baddeleyite-type HfO₂, fluorine dopant on an oxygen site paired with an oxygen monovacancy, at O sites with 4 Hf neighbors (average 2.20 Å) and 3 Hf neighbors (average 2.08 Å), spin moment 0 μB in the -1 charge state and 1 μB in the -2 charge state by DD-r²SCAN (remark: a lower electronic state was found; such values missed their lab check) -> relaxation energy in charge state -1, from the equilibrium geometry of charge state -2 0.88 eV, HR factor, q = -1, starting at the q = -2 geometry 26, effective phonon energy ħΩ in charge state -1, along the -1/-2 configuration coordinate 26 meV, effective phonon energy ħΩ in charge state -2, along the -1/-2 configuration coordinate 26 meV